[PET-OMat-S (machine-learned potential)] Fe3Co (Pmma), (100) surface, 7.9 Å film: specific surface energy = 2.46 J m-2
[PET-OMat-S (machine-learned potential)] CoAl7 (C2/m), (010) surface, 5.7 Å film: specific surface energy = 1.07 J m-2
[r2SCAN] IrPdGe (#129), (100) surface plane, d_slab = 5.8 Å (remark: doubtful: it includes the strain energy of another functional's geometry): specific surface energy = 1.58 J m-2
[LDA] HfNbCN (R3m), (11-20) surface, 7.9 Å film: specific surface energy = 3.44 J m-2
[r2SCAN] LaCu2In (Fm-3m), (110) surface, 4.8 Å film: specific surface energy = 0.95 J m-2
[SevenNet-0 (machine-learned potential)] ordered Zr0.5Ti0.5Si2 (#12), (110) surface plane, d_slab = 7.0 Å: specific surface energy = 1.71 J m-2
[r2SCAN] LaFeSi (#129), (100) surface plane, d_slab = 8.1 Å (remark: doubtful): specific surface energy = 1.45 J m-2
[SCAN] RbAuI3 (#12), (100) surface plane, d_slab = 11.7 Å (remark: doubtful: it includes the strain energy of another functional's geometry): specific surface energy = 0.13 J m-2
[LDA] ordered Mg0.5Zn0.5O (#166), (11-20) surface plane, d_slab = 9.1 Å (remark: doubtful: it includes the strain energy of another functional's geometry): specific surface energy = 2.05 J m-2
[MACE-MPA-0 (machine-learned potential)] In2AlPAs2 (Imm2), (010) surface, 18.7 Å film: specific surface energy = 0.47 J m-2
[PBE] TiAuAg2 (#123), (110) surface plane, d_slab = 9.5 Å (remark: doubtful: it includes the strain energy of another functional's geometry): specific surface energy = 1.01 J m-2
[revPBE+D3(BJ)] corundum-type indium(III) oxide (#167), (0001) surface plane, d_slab = 12.1 Å (remark: doubtful: it includes the strain energy of another functional's geometry): specific surface energy = 1.54 J m-2
[r2SCAN+D3(BJ)] Al3P2As (#119), (100) surface plane, d_slab = 9.9 Å (remark: doubtful: it includes the strain energy of another functional's geometry): specific surface energy = 1.12 J m-2
[PET-OMat-S (machine-learned potential)] nickel(II) sulfide (#225), (001) surface plane, d_slab = 14.0 Å: specific surface energy = 0.19 J m-2
[PBE] dicalcium nitride (#166), (11-20) surface plane, d_slab = 3.6 Å: specific surface energy = 0.80 J m-2
[SevenNet-l3i5+D3(BJ) (machine-learned potential)] ordered Hf0.5Zr0.5O2 (#11), (010) surface plane, d_slab = 7.1 Å: specific surface energy = 1.31 J m-2